formula; symmetry; system; functional; remark; specific surface energy [J m⁻²]
(010) orthorhombic Sc3Cu surface; No. 71; 9.5 Å thick film; rVV10; doubtful: it includes the strain energy of another functional's geometry; 1.3
(001) tetragonal GaMoO4F surface; No. 129; 8.0 Å thick film; r2SCAN; -; 0.3
(10-10) trigonal KRhTe2 surface; No. 164; 7.1 Å thick film; r2SCAN; -; 0.5
CoPdSi4; R-3m; (11-20) surface, 5.8 Å film; PBEsol; doubtful: the cell's symmetry or starting geometry may have kept it from a lower structure; 1.6
Pt2Te; P63/mmc; (11-20) surface, 7.8 Å film; r2SCAN; -; 1.1
ScSH; P-6m2; (11-20) surface, 6.9 Å film; r2SCAN; -; 1.2
(001) tetragonal Sc2As surface; No. 129; 7.4 Å thick film; r2SCAN+D3(BJ)-ATM; -; 1.3
(11-20) rhombohedral Sc2InS surface; No. 160; 3.5 Å thick film; r2SCAN; -; 1.1